| crystal | symmetry | system | functional | share of the equilibrium shape on its main form of face, from slabs that a learned potential relaxed and DFT didn't [%] | elongation of the equilibrium shape, from slabs that a learned potential relaxed and DFT didn't | sphericity of the equilibrium shape, from slabs that a learned potential relaxed and DFT didn't | share of the equilibrium shape on {001}, from slabs that a learned potential relaxed and DFT didn't [%] |
|---|---|---|---|---|---|---|---|
| KCuNb₂S₄ | P3m1, #156 | face: (0 0 1) | a learned potential, on slabs that it relaxed and DFT didn't | 41 | 1 | 0.88 | 41 |